Computed values

## GaAlSbAs [R3m]
PET-MAD-S 1.6 (machine-learned potential) results
remark: doubtful: the cell and its end members may not have kept one structure
mixing enthalpy with respect to R3m GaAlSb₂ and R3m GaAlAs₂: 12.34 meV per atom

## Ga2Al2SbAs3 [R3m]
LDA results
remark: doubtful: it includes the strain energy of another functional's geometry
mixing enthalpy with respect to R3m GaAlSb₂ and R3m GaAlAs₂: 26.44 meV per atom